CoRhAl2 (P4/mmm), (110) surface, 8.3 Å film; SevenNet-0 (machine-learned potential); E_surf: 1.98 J m⁻²
ordered InAs0.6Sb0.4 (I-4m2, tetragonal), (100) face, 8.9 Å thin film; DFT-PBEsol; E_surf: 0.48 J m⁻²
NiPdGe2 (Pmn2_1, orthorhombic), (100) face, 7.0 Å thin film; DFT-r2SCAN; E_surf: 1.35 J m⁻²
ordered Sn0.5Ge0.5Te (Cm, monoclinic), (010) face, 6.4 Å thin film; DFT-PBE (remark: doubtful: it includes the strain energy of another functional's geometry); E_surf: 0.34 J m⁻²